Calculated properties

WPt5 in P4/mmm; WC; density of states within about 0.2 eV of the Fermi level: 1.225 states/eV per atom